DFT results

With r2SCAN+rVV10, we obtain for La3K2As3 (space group #193) (spin-unpolarized) a ρ of 5.05 g/cm³, an atomisation energy per atom of 4.09 eV atom⁻¹ and a D(EF) of 0.437 per eV per atom.
With DFT-r2SCAN, we obtain for V4C3S2 (space group #164) a ρ of 4.75 g/cm³, an energy relative to the most stable decomposition products of 159 meV per atom, an atomisation energy per atom of 5.97 eV atom⁻¹ and a D(EF) of 0.31 per eV per atom.
Calculations on WAlO4 (space group #12) with r2SCAN+U yield a magnetic moment per atom of 0.00 Bohr magnetons per atom.
Calculations on Ir2SnBa3O9 (space group #194) with DFT-HSE06 yield a theoretical minimum direct energy gap of 1.50 eV.
With r2SCAN+rVV10, we obtain for Sn5In2Ru8Ta3Rb2 (space group #123) a theoretical band gap of 0.00 eV.
Calculations on MoZnN2 (space group #186) with r2SCANh yield an E_form of -0.42 eV atom⁻¹.
With PET-OMat corrected by r2SCAN+U, by classical dynamics, we obtain for infinite-layer FeSrO2 (element: O, temperature: 1200, vacancies: 2) (remark: from a line fitted to a curved Arrhenius plot) an activation energy for O diffusion with 2% O vacancies from MD with a DFT-corrected potential of 1.21 eV.
With DFT-r2SCAN, we obtain for RbLi3(O2)2 (space group C2/m) a modulus of elasticity in shear of 17 GPa and a modulus of elasticity in tension of 42 GPa.
Calculations on the (001) facet of Li2NH3Te (space group #12) with r2SCAN+rVV10 yield an ionization energy (IE) calculated with a semilocal XC functional of 2.60 eV and a semilocal electron affinity χ = E_vac − EC of 0.04 eV.
With DFT (LDA), we obtain for Zr2GeAsSeS (space group P-4m2) a volume per atom of 17.8 Å³ per atom.
Calculations on Cu5S3 (space group P63/mmc) with DFT-r2SCAN yield a ρ of 5.20 g/cm³, an energy relative to the most stable decomposition products of 45 meV per atom, an atomisation energy per atom of 3.74 eV atom⁻¹ and a D(EF) of 0.29 per eV per atom.
With DFT-r2SCAN, we obtain for LaPtGa2 (space group Cmcm) a modulus of elasticity in shear of 36 GPa and a modulus of elasticity in tension of 96 GPa.
Calculations on Hg15Se2 (space group #164) with r2SCAN+rVV10 yield a magnetic moment per atom of 0.00 Bohr magnetons per atom.
Calculations on TaZr6ScC8 (space group #225) with DFT-r2SCAN yield a weighted surface energy γ̄ (Wulff shape) of 1.67 J/m2, a fraction of the Wulff shape covered by the predominant {hkl} family of 100 %, an ECS flatness of 1, an elongation of the Wulff polyhedron of 1, a sphericity (Wulff construction) of 0.81 and a formation energy at a particle size of 5 nm of -0.748 eV atom⁻¹.
Calculations on AlGaS2 (space group #160) with r2SCAN+rVV10 yield a ρ of 3.09 g/cm³, an energy relative to the most stable decomposition products of 78 meV per atom and an atomisation energy per atom of 4.14 eV atom⁻¹.
With DFT-r2SCAN, we obtain for Cr16Bi2PbAg4SrO56 (space group #79) a ρ of 4.12 g/cm³, an energy relative to the most stable decomposition products of 24 meV per atom and an atomisation energy per atom of 4.57 eV atom⁻¹.